We ran ωB97M-V//ωB97X-D3(BJ) on the gas-phase dissociation CoH(CO)3⁻ → Co(CO)3⁻ + H (remark: not checked against measurements; unsure, as CCSD(T) disagrees; the double hybrid and the other functionals disagree) and found that its dissociation energy at 0 K is 2.51 eV.